{"compound": "M-fergusonite LuNbO4", "method": "r²SCAN with HSE06 band edges", "remark": "only lower bounds", "n-type pinning energy below the conduction band minimum [eV]": 0.37}
{"compound": "BLa3N2O3", "space_group": "Pnma", "method": "r²SCAN with HSE06 band edges", "n-type pinning energy below the conduction band minimum [eV]": -0.17}